Calculated properties

Calculations on Ag3Zn2Ga2 [C2/m] with DFT-r2SCAN yield a 4p-projected electron count per Ga site in the occupied bands of 2.6 and an EF-referenced center of mass of the occupied Ga 4p partial DOS of -3.95 eV.
Calculations on VWPt2 [Cmmm] with DFT-r2SCAN yield a 3d-projected electron count per V site in the occupied bands of 3.9, an EF-referenced center of mass of the occupied V 3d partial DOS of -1.90 eV, a 5d-projected electron count per W site in the occupied bands of 5.0, an EF-referenced center of mass of the occupied W 5d partial DOS of -3.16 eV, a 5d-projected electron count per Pt site in the occupied bands of 8.8 and an EF-referenced center of mass of the occupied Pt 5d partial DOS of -4.55 eV.
Calculations on Hf4Zn3Ga [Pmm2] with DFT-r2SCAN yield a 4p-projected electron count per Ga site in the occupied bands of 2.7 and an EF-referenced center of mass of the occupied Ga 4p partial DOS of -2.78 eV.
Calculations on Gd2CCl [R-3m] with DFT-r2SCAN yield a 3p-projected electron count per Cl site in the occupied bands of 5.4 and an EF-referenced center of mass of the occupied Cl 3p partial DOS of -7.17 eV.
Calculations on Pd4InGa3 [R3] with DFT-r2SCAN yield a 4s-projected electron count per Ga site in the occupied bands of 1.1, an EF-referenced center of mass of the occupied Ga 4s partial DOS of -6.63 eV, a 4p-projected electron count per Ga site in the occupied bands of 2.1 and an EF-referenced center of mass of the occupied Ga 4p partial DOS of -3.74 eV.
Calculations on Zr3Ru2Ag [P4/mmm] with DFT-r2SCAN yield a 4d-projected electron count per Zr site in the occupied bands of 3.0, an EF-referenced center of mass of the occupied Zr 4d partial DOS of -2.56 eV, a 4d-projected electron count per Ru site in the occupied bands of 7.4, an EF-referenced center of mass of the occupied Ru 4d partial DOS of -2.80 eV, a 4d-projected electron count per Ag site in the occupied bands of 9.7 and an EF-referenced center of mass of the occupied Ag 4d partial DOS of -5.44 eV.
Calculations on TaWMn4 [P-3m1] with DFT-r2SCAN yield a 5d-projected electron count per Ta site in the occupied bands of 4.2, an EF-referenced center of mass of the occupied Ta 5d partial DOS of -2.31 eV, a 5d-projected electron count per W site in the occupied bands of 5.1, an EF-referenced center of mass of the occupied W 5d partial DOS of -2.39 eV, a 3d-projected electron count per Mn site in the occupied bands of 5.7 and an EF-referenced center of mass of the occupied Mn 3d partial DOS of -2.84 eV.
With DFT-r2SCAN, we obtain for NiPd2Zn4 [I4/mmm] a 3d-projected electron count per Ni site in the occupied bands of 9.1, an EF-referenced center of mass of the occupied Ni 3d partial DOS of -1.80 eV, a 4d-projected electron count per Pd site in the occupied bands of 9.6, an EF-referenced center of mass of the occupied Pd 4d partial DOS of -3.31 eV, a 3d-projected electron count per Zn site in the occupied bands of 10 and an EF-referenced center of mass of the occupied Zn 3d partial DOS of -7.35 eV.
Calculations on RaHfTeO6 [P-31c] with DFT-r2SCAN yield a 2p-projected electron count per O site in the occupied bands of 5.1 and an occupied O 2p band center relative to the valence band maximum of -1.89 eV.
Calculations on MgZr2Pd2 [P4/mbm] with DFT-r2SCAN yield a 4d-projected electron count per Zr site in the occupied bands of 3.1, an EF-referenced center of mass of the occupied Zr 4d partial DOS of -2.08 eV, a 4d-projected electron count per Pd site in the occupied bands of 9.2 and an EF-referenced center of mass of the occupied Pd 4d partial DOS of -3.90 eV.
With r2SCAN+rVV10, we obtain for C11H6Fe3N2O8S2 [P-1] a 2p-projected electron count per N site in the occupied bands of 3.8, an occupied N 2p band center relative to the valence band maximum of -5.70 eV, a 1s-projected electron count per H site in the occupied bands of 0.6, an occupied H 1s band center relative to the valence band maximum of -6.48 eV, a 3p-projected electron count per S site in the occupied bands of 4.5 and an occupied S 3p band center relative to the valence band maximum of -2.47 eV.
Calculations on U4PuO10 [R-3m] with r2SCAN+U yield a 6d-projected electron count per U site in the occupied bands of 1.4, an EF-referenced center of mass of the occupied U 6d partial DOS of -5.41 eV, a 5f-projected electron count per U site in the occupied bands of 2.7, an EF-referenced center of mass of the occupied U 5f partial DOS of -1.56 eV, a 6d-projected electron count per Pu site in the occupied bands of 1.2 and an EF-referenced center of mass of the occupied Pu 6d partial DOS of -5.11 eV.
With r2SCAN+rVV10, we obtain for Y2Au2Bi [P4/mbm] a 4d-projected electron count per Y site in the occupied bands of 2.1, an EF-referenced center of mass of the occupied Y 4d partial DOS of -2.74 eV, a 5d-projected electron count per Au site in the occupied bands of 9.6, an EF-referenced center of mass of the occupied Au 5d partial DOS of -5.26 eV, a 6s-projected electron count per Bi site in the occupied bands of 1.8 and an EF-referenced center of mass of the occupied Bi 6s partial DOS of -11.21 eV.
With DFT-r2SCAN, we obtain for Ba8Pt3Au2 [C2/m] a 5p-projected electron count per Ba site in the occupied bands of 6.0, an EF-referenced center of mass of the occupied Ba 5p partial DOS of -14.25 eV, a 5d-projected electron count per Pt site in the occupied bands of 9.5, an EF-referenced center of mass of the occupied Pt 5d partial DOS of -2.99 eV, a 5d-projected electron count per Au site in the occupied bands of 9.9 and an EF-referenced center of mass of the occupied Au 5d partial DOS of -4.55 eV.
With DFT-r2SCAN, we obtain for AgCu3Ta4O12 [Im-3] a 4d-projected electron count per Ag site in the occupied bands of 9.9, an occupied Ag 4d band center relative to the valence band maximum of -3.71 eV, a 3d-projected electron count per Cu site in the occupied bands of 9.7, an occupied Cu 3d band center relative to the valence band maximum of -1.30 eV, a 5d-projected electron count per Ta site in the occupied bands of 2.4 and an occupied Ta 5d band center relative to the valence band maximum of -6.76 eV.
With DFT-r2SCAN, we obtain for YCu2Au4Al [R-3m] a 4d-projected electron count per Y site in the occupied bands of 2.1, an EF-referenced center of mass of the occupied Y 4d partial DOS of -2.74 eV, a 3d-projected electron count per Cu site in the occupied bands of 9.8, an EF-referenced center of mass of the occupied Cu 3d partial DOS of -2.57 eV, a 5d-projected electron count per Au site in the occupied bands of 9.6 and an EF-referenced center of mass of the occupied Au 5d partial DOS of -5.22 eV.
With DFT-r2SCAN, we obtain for BaInAl [Pnma] a 5p-projected electron count per Ba site in the occupied bands of 5.9, an EF-referenced center of mass of the occupied Ba 5p partial DOS of -14.22 eV, a 5s-projected electron count per In site in the occupied bands of 1.2, an EF-referenced center of mass of the occupied In 5s partial DOS of -5.89 eV, a 5p-projected electron count per In site in the occupied bands of 2.6 and an EF-referenced center of mass of the occupied In 5p partial DOS of -2.38 eV.
With DFT-r2SCAN, we obtain for Ce3Pt5Si [Imma] a 3p-projected electron count per Si site in the occupied bands of 2.8 and an EF-referenced center of mass of the occupied Si 3p partial DOS of -4.36 eV.
Calculations on FeAsO4 [I-4] with r2SCAN+U yield a 3d-projected electron count per Fe site in the occupied bands of 5.7, an occupied Fe 3d band center relative to the valence band maximum of -4.85 eV, a 4s-projected electron count per As site in the occupied bands of 0.5, an occupied As 4s band center relative to the valence band maximum of -8.49 eV, a 4p-projected electron count per As site in the occupied bands of 1.1 and an occupied As 4p band center relative to the valence band maximum of -4.39 eV.
Calculations on Ag2Au8Ga [C2/m] with DFT-r2SCAN yield a 4p-projected electron count per Ga site in the occupied bands of 2.4 and an EF-referenced center of mass of the occupied Ga 4p partial DOS of -4.45 eV.
Calculations on Gd5O4(TeO3)2Cl3 [C2/m] with DFT-r2SCAN yield a 5p-projected electron count per Te site in the occupied bands of 1.9, an occupied Te 5p band center relative to the valence band maximum of -4.32 eV, a 3p-projected electron count per Cl site in the occupied bands of 5.5, an occupied Cl 3p band center relative to the valence band maximum of -1.62 eV, a 2p-projected electron count per O site in the occupied bands of 4.9 and an occupied O 2p band center relative to the valence band maximum of -2.17 eV.
Calculations on LaAu6Ga4 [P-6m2] with DFT-r2SCAN yield a 5d-projected electron count per La site in the occupied bands of 2.2, an EF-referenced center of mass of the occupied La 5d partial DOS of -2.65 eV, a 4f-projected electron count per La site in the occupied bands of 0.2, an EF-referenced center of mass of the occupied La 4f partial DOS of -2.22 eV, a 5d-projected electron count per Au site in the occupied bands of 9.6 and an EF-referenced center of mass of the occupied Au 5d partial DOS of -5.03 eV.
With r2SCAN+rVV10, we obtain for CCl4 [P2_1/c] a 2p-projected electron count per C site in the occupied bands of 2.8, a 3p-projected electron count per Cl site in the occupied bands of 5.0 and an occupied Cl 3p band center relative to the valence band maximum of -1.88 eV.
With r2SCAN+rVV10, we obtain for C15H15N5O2 [P-1] a 2p-projected electron count per C site in the occupied bands of 2.6, an occupied C 2p band center relative to the valence band maximum of -5.51 eV, a 1s-projected electron count per H site in the occupied bands of 0.6, an occupied H 1s band center relative to the valence band maximum of -7.18 eV, a 2p-projected electron count per O site in the occupied bands of 5.0 and an occupied O 2p band center relative to the valence band maximum of -4.78 eV.
With DFT-r2SCAN, we obtain for Y3Ir2In [P4/mmm] a 5p-projected electron count per In site in the occupied bands of 2.3 and an EF-referenced center of mass of the occupied In 5p partial DOS of -2.09 eV.
Calculations on PbInS2Cl [P21/m] with r2SCAN+rVV10 yield a 3p-projected electron count per S site in the occupied bands of 4.6, an occupied S 3p band center relative to the valence band maximum of -2.02 eV, a 3p-projected electron count per Cl site in the occupied bands of 5.5 and an occupied Cl 3p band center relative to the valence band maximum of -2.67 eV.
Calculations on CeAuGe [P6_3/mmc] with DFT-r2SCAN yield a 4s-projected electron count per Ge site in the occupied bands of 1.4, an EF-referenced center of mass of the occupied Ge 4s partial DOS of -8.82 eV, a 4p-projected electron count per Ge site in the occupied bands of 3.2 and an EF-referenced center of mass of the occupied Ge 4p partial DOS of -2.61 eV.
With DFT-r2SCAN, we obtain for CaLa5In4 [P4/mmm] a 5p-projected electron count per In site in the occupied bands of 2.0 and an EF-referenced center of mass of the occupied In 5p partial DOS of -1.44 eV.
With DFT-r2SCAN, we obtain for hieratite (K2SiF6) a 3p-projected electron count per K site in the occupied bands of 6.0, an occupied K 3p band center relative to the valence band maximum of -9.13 eV, a 3p-projected electron count per Si site in the occupied bands of 0.6, an occupied Si 3p band center relative to the valence band maximum of -3.73 eV, a 2p-projected electron count per F site in the occupied bands of 5.7 and an occupied F 2p band center relative to the valence band maximum of -1.67 eV.
Calculations on Ca2Ag3Au [Cm] with DFT-r2SCAN yield a 4d-projected electron count per Ag site in the occupied bands of 9.9, an EF-referenced center of mass of the occupied Ag 4d partial DOS of -4.99 eV, a 5d-projected electron count per Au site in the occupied bands of 9.8 and an EF-referenced center of mass of the occupied Au 5d partial DOS of -4.59 eV.
With r2SCAN+rVV10, we obtain for ZnPSeS2 [C2/m] a 3d-projected electron count per Zn site in the occupied bands of 10, an occupied Zn 3d band center relative to the valence band maximum of -6.47 eV, a 3p-projected electron count per P site in the occupied bands of 3.0, a 4p-projected electron count per Se site in the occupied bands of 4.6, an occupied Se 4p band center relative to the valence band maximum of -2.49 eV and a 3p-projected electron count per S site in the occupied bands of 4.7.
With DFT-r2SCAN, we obtain for YbCdGe [P-62m] a 5d-projected electron count per Yb site in the occupied bands of 2.0, an EF-referenced center of mass of the occupied Yb 5d partial DOS of -3.89 eV, a 4f-projected electron count per Yb site in the occupied bands of 13.8, an EF-referenced center of mass of the occupied Yb 4f partial DOS of -0.36 eV, a 4d-projected electron count per Cd site in the occupied bands of 9.9 and an EF-referenced center of mass of the occupied Cd 4d partial DOS of -9.75 eV.